BEEF-vdW run on Cu2CdSnSe3Te (Cm) finished: energy of formation = -0.33 eV/atom
DFT-r2SCAN run on Ge3Si (P-4m2) finished: volume = 22.1 Å³/atom
GFN1-xTB (tight binding) run on trigonal S3 Se3 W1 Zr2 (No. 156) (remark: doubtful: it relaxed to a cell whose proportions differ from the given one's by over 8%) finished: lowest optical phonon at the zone centre (negative if imaginary) = -55.73 cm⁻¹
DFT-r2SCAN run on rhombohedral Be1 Hg1 Mg2 S4 (No. 160) finished: hole mass (harmonic mean over directions) = 0.561 m_e
DFT-PBEsol run on orthorhombic Al3 Co2 Mn1 (No. 65) (remark: not the ground state) finished: energy of formation = -0.44 eV/atom
MACE-MPA-0 (machine-learned potential) run on Al3BP3Sb (P3m1) (remark: without LO-TO splitting) finished: top optical phonon = 458 cm-1
PET-OMat-S (machine-learned potential) run on cubic Al1 Cu4 Mg1 (No. 216), on the lattice of MgCu4In (remark: without LO-TO splitting) finished: top optical phonon = 299 cm-1
DFT-PBEsol run on CdB2SiO6 (R-3) finished: mean electron mass = 0.57 m_e